compound  space group  case  theory  remark  highest optical phonon frequency at Γ [cm-1]
HgZn4SeTe4  #8  +0.75% biaxial strain in the (001) plane  DFT-r2SCAN  without LO-TO splitting  203
intermetallic PtAg2Zn3  #123  -  DFT-HSE06  without LO-TO splitting  191
AuMgBi  R-3m  -  DFT-r2SCAN  without LO-TO splitting  236
YIn2Te2S2  Cm  on the lattice of ScIn2Te2S2  DFT-r2SCAN  without LO-TO splitting  246
SnGe3O4  #1  +2.25% biaxial strain in the (001) plane  DFT (LDA)  without LO-TO splitting  581
intermetallic Ni3PdCd8  #221  on the lattice of Ni3PdIn8  MACE-MPA-0 (machine-learned potential)  without LO-TO splitting  151
intermetallic Fe7Co  #229  -  DFT-PBEsol  without LO-TO splitting  335
intermetallic InZn2Sn  #225  -  DFT-HSE06  without LO-TO splitting  95
NaCdPSe4  #82  -  DFT-r2SCAN  without LO-TO splitting  428
ZrSi3C4  #115  -  GFN1-xTB (tight binding)  without LO-TO splitting  715
Hf2NbAu  P4/mmm  -  DFT-PBEsol  without LO-TO splitting  191
CuZnAlSe3  Cm  -  DFT-r2SCAN  without LO-TO splitting  381
LaGeN2F  #63  -  DFT-PBEsol  without LO-TO splitting  955
Li2GeSe3  #44  +2% biaxial strain in the (001) plane  DFT-PBEsol  without LO-TO splitting  362
vanadium carbide V3C4  #71  -  DFT-r2SCAN  without LO-TO splitting  1018
RbIn2ClBr2  #139  on the lattice of KIn2ClBr2  DFT-HSE06  without LO-TO splitting  116
In3AlSb2As2  #160  +1.2% biaxial strain in the (0001) plane  MACE-MPA-0 (machine-learned potential)  without LO-TO splitting  303
aluminum antimonate  #4  -  MACE-MPA-0 (machine-learned potential)  without LO-TO splitting  972
cesium aluminum silicide CsAlSi  #194  -  DFT-r2SCAN  without LO-TO splitting  436
Ba4Se3Te  I4/mmm  +1% uniaxial strain along [110]  DFT-r2SCAN  without LO-TO splitting  129
NaCaAlH6  F-43m  on the lattice of NaSrAlH6  DFT-PBEsol  without LO-TO splitting  1492
Ba2MgS2Br2  #139  -  DFT-r2SCAN  without LO-TO splitting  363
Cs2H2FBr3  Fmm2  on the lattice of Cs2H2FCl3  PET-MAD-S 1.6+D3(BJ) (machine-learned potential)  without LO-TO splitting  2941
lithium silver iridium chloride Li2AgIrCl6  #164  -  DFT-PBEsol  without LO-TO splitting  340